DFT results

- α-cristobalite SiO2(101) with 4.9 single silanols per nm², gain peak (mostly the C-O stretch of CO bonded to Mo; the 4th highest in wavenumber of 4 such) in the infrared difference spectrum (after less before, reacting groups only, field normal to the surface, 20 cm-1 line width) of the step Mo(CO)6 → Mo(CO)5* + CO, 1.6 nm² cell: r2SCAN+rVV10 (remark: not checked against measurements; the product may have lower forms) ΔIIR gained per cell (equal-height single line) 86 km/mol